Calculated properties

[RPBE ΔSCF on r2SCAN+rVV10 geometries] bare Mo(110), surface Mo atom (bonded to H and 10 Mo, and to C of the adsorbate; 0.1 Å above the adsorbate-free surface's top heavy atom; one of 2 alike) beside reacted SiH2(NEt2)2 (split into C8H21N2Si (on Mo) and H (on Mo)), coverage 0.65 per nm² (remark: its lab check passed, but had no case like this; other products may be lower): Mo 3d5/2 BE (vs. E_F, one-point calibration to experiment) = 227.80 eV, Mo 3d5/2 core-level shift with respect to the substrate line = -0.09 eV